DFT results

triclinic WGaCs3O6 (space group P-1, no. 2) / HSE06 / computed bandgap energy: 5.0 eV
hexagonal NbSnS2 (space group P63/mmc, no. 194) / r2SCAN, from the Fermi surface / mean plasma frequency: 4.22 eV
TbPO4 (space group I41/amd) / PBEsol, fully quasi-harmonic / PBEsol orientation-averaged coefficient of linear thermal expansion α at 300 K in the full quasiharmonic approximation: 4.4 ×10⁻⁶ K⁻¹
monoclinic Ga2InSe3 (space group Cm, no. 8) / r2SCAN / ΔEf: -0.7 eV per atom
calciotantite (Ta4CaO11) / r2SCAN / optical permittivity ε_opt: 4.74 / frequency of the softest optical mode at the Brillouin-zone center: 63 1/cm / highest zone-centre phonon wavenumber with the longitudinal-optical (LO) correction: 908 1/cm
NaBeF3 (space group C2/c) / HSE06 / computed minimum direct band gap: 9.64 eV
CaCH (space group C2/m) / r2SCAN+rVV10 / computed minimum direct band gap: 3.20 eV
trigonal Ir2NaO6 (space group P-31m, no. 162) / PBEsol / atomic volume: 13 Å³/atom